Computed values

magnesium-doped AlAs (F-43m) with a dopant concentration of 3.4×10²⁰ atoms/cm³ (1.56% of the aluminum replaced), periodic dopants in the neutral charge state, lattice vectors of the r2SCAN-relaxed undoped host, spin-orbit effects omitted | TASK on r²SCAN geometries (remark: the same calculation in HSE06 missed its lab check) | hole conductivity effective mass: 0.602 m_0 | unscreened Drude plasma energy: 0.884 eV
SiGe (F-43m) with Zn on 3.12% of the Si sites (7.3×10²⁰ cm⁻³), ordered alloy, periodic array of neutral dopants, at the undoped r2SCAN lattice, no spin-orbit coupling | TASK on r²SCAN geometries (remark: the same calculation in HSE06 missed its lab check; the band is ill-defined at some k-points; the mass is rough, as the band is strongly mixed) | hole conductivity effective mass: 0.344 m_0 | unscreened Drude plasma energy: 2.42 eV